* W5Mo7 (space group C2/m): DFT-PBEsol volume 15.5 Å³/atom
* GST124 (space group R3m), substitutional Pd on the Ge site, 1-in-7 replacement: DFT-HSE06 net spin moment of the cell 2 μB, largest spin moment on one atom 0.560 μB
* Sc6RuP2 (space group P31m): DFT-HSE06 density of states within about 0.4 eV of the Fermi level 0.747 states/eV per atom
* BaSI (space group C2/m), (010) surface, 12.7 Å thick film: HSEsol+SOC electron affinity 2.57 eV
* YFeCrSi2 (space group I-4m2), (100) surface, 7.7 Å film: DFT-PBEsol work function 4.21 eV
* ScNiAl4 (space group P21/m): DFT-HSE06 density of states within about 0.4 eV of the Fermi level 0.250 states/eV per atom
* gold(I) iodide (space group C2/m), two-dimensional structure, 2L: rVV10 cleavage energy 0.28 J/m2
* Na2InGaSe4 (space group I-4), (100) surface, 10.1 Å film: DFT-PBEsol ionization energy 5.41 eV
* Ge7S2Se3Te2 (space group Cm), neutral S on the Te site (site 2 of 2), supercell of 42 atoms: B3LYP+SOC calculated widest gap near the Fermi level 0.977 eV, calculated gap between filled and empty levels 0.977 eV
* CoNi2, thin (001)-oriented layer, thickness ≈ 10 Å: PBEsol+DMFT largest lasting moment of a d shell in the paramagnet 1.787 μB, largest instantaneous moment of a d shell 1.927 μB
* NiSiP2 (space group P3m1), (11-20) surface, 5.2 Å thick film: DFT-r2SCAN density of states within about 0.2 eV of the Fermi level 0.322 states/eV per atom
* Hf4CN3 (space group P-3m1), (10-10) surface, 10.9 Å thick film: DFT-PBEsol density of states within about 0.2 eV of the Fermi level 0.348 states/eV per atom
* Sc4Pt2Ag (space group R-3m), (0001) surface, 14.8 Å thick film: EV93 calculated band gap 0.00 eV
* InAlO3 (space group R3c), (11-20) surface, 7.7 Å film: r2SCAN+D3(BJ)-ATM ionization energy 6.79 eV
* Pb3SSe2 (space group P21/m), (010) surface, 8.5 Å film: DFT-HSE06 ionization energy 5.00 eV
* CaCuAl (space group P31m), Zn substituting for Al, 1 in 9: DFT-r2SCAN lattice constant a 7.012 Å, lattice constant c 4.184 Å, mean distance from the doped site to its 6 nearest neighbours 2.780 Å, change in volume per atom -0.135 %
* Co7Ag3 (space group Amm2): EAM (force field) volume 13.1 Å³/atom
* SrPd2InSn, thin (100)-oriented layer, around 9 Å in thickness, indices relative to the ordered structure's axes, outermost Sn exchanged for Ge: DFT-HSE06 density of states within about 0.2 eV of the Fermi level 0.486 states/eV per atom
* Sb2SnTeSe4 (space group P1): SevenNet-l3i5+D3(BJ) (machine-learned potential) bulk modulus 11 GPa
* Be13AsTe12 (space group P-1), pair arrangement: intermediate: HSE06+D3(BJ) (remark: doubtful: it includes the strain energy of another functional's geometry) interaction energy of the pair (negative for attraction) -0.055 eV
* CaCoPdGe2 (space group I-4m2): DFT-HSE06 density of states within about 0.4 eV of the Fermi level 0.349 states/eV per atom, spin polarisation near the Fermi level 2.47 %, largest spin moment on one atom 1.817 μB
* ZrTaMo2S8 (space group P-6m2), substitutional Se on the S site (site 1 of 4), 1-in-32 replacement: GFN1-xTB (tight binding) (remark: doubtful: it relaxed to a cell whose proportions differ from the given one's by over 8%) density of states within about 0.4 eV of the Fermi level 0.296 states/eV per atom
* HfAgGe2 (space group P4/nmm): DFT-HSE06 density of states within about 0.4 eV of the Fermi level 0.340 states/eV per atom
* TaSeTe (space group P3m1), two-dimensional structure, 1-layer: rev-vdW-DF2 (remark: doubtful) work function 4.73 eV